- GdBO3 [C2/c, No. 15], T/K = 300: DFT-r2SCAN frequency below which heat is carried (50%) 59 cm-1, frequency below which heat is carried (90%) 128 cm-1
- Zr3Te [I-4], at 300 K: DFT-r2SCAN frequency below which heat is carried (50%) 41 cm-1, frequency below which heat is carried (90%) 113 cm-1
- SrCu(SeO3)2 [C2/c, No. 15], T/K = 300: DFT-r2SCAN frequency below which heat is carried (50%) 51 cm-1, frequency below which heat is carried (90%) 180 cm-1
- scheelite-type NaIO4 [I41/a], at 300 K: DFT-r2SCAN frequency below which heat is carried (50%) 53 cm-1, frequency below which heat is carried (90%) 246 cm-1
- V2GaC [P63/mmc], at 600 K: DFT-r2SCAN frequency below which heat is carried (50%) 144 cm-1, frequency below which heat is carried (90%) 268 cm-1
- CdIn4As4S [R3m, No. 160], T/K = 300: r2SCAN+rVV10 frequency below which heat is carried (50%) 33 cm-1, frequency below which heat is carried (90%) 73 cm-1
- gallium titanium oxide Ga2Ti7O6 [C2/m, No. 12], T/K = 600: DFT-r2SCAN frequency below which heat is carried (50%) 90 cm-1, frequency below which heat is carried (90%) 227 cm-1
- CrV(PO4)2F2 [P-1, No. 2], T/K = 300: r2SCAN+U frequency below which heat is carried (50%) 85 cm-1, frequency below which heat is carried (90%) 285 cm-1